Simulation summary

Formula, Symmetry, Functional, Result
Au1 Fe3 Mn1 N4, No. 8, r²SCAN, site magnetic moment (max.) 3.04 Bohr magnetons; saturation magnetic polarisation J_s 0.00 T; unsigned degree of spin polarisation at E_F 0.00 %
Hg1 O3 V1, No. 62, r2SCAN+U, site magnetic moment (max.) 0.80 Bohr magnetons; saturation magnetic polarisation J_s 0.00 T; FM stabilisation energy against the most favourable competing order -8.2 meV per magnetic atom